We ran rev-vdW-DF2 on the H2O adsorbate on the Rh(211) slab with a pre-existing adlayer of 1.7 Cp rings/nm² (1.78 nm² surface supercell) (remark: this method missed its lab check on clean surfaces; the search may have missed a lower arrangement of the layer; the clean surface's cell may differ in width) and found that its change in adsorption energy from the clean surface (positive if weaker) is 0.02 eV.
We ran rev-vdW-DF2 on Ru(CH3)Cp(CO)2 adsorbed on Ru(0001) precovered with 7.5 CO per nm² (1.59 nm² cell) (remark: this method missed its lab check on clean surfaces; it may split as it lands) and found that its change in adsorption energy from the clean surface (positive if weaker) is 0.28 eV.
When Mo(N(CH3)2)4 adsorbed on Mo(110) precovered with 9.1 CO per nm² (1.75 nm² surface supercell) is calculated with rev-vdW-DF2 (remark: this method missed its lab check on clean surfaces; an adsorbed state may be short-lived; it binds differently on the clean surface), the change in adsorption energy from the clean surface (positive if weaker) is 1.16 eV.